Computed values

formula, symmetry, method, remark, alloy formation enthalpy from the Pm parent compounds W3MoTe8 and Re3MoTe8 [meV/atom]
monoclinic ReW2MoTe8, No. 6, PET-OMat-S (machine-learned potential), doubtful: it includes the strain energy of another functional's geometry, -7.154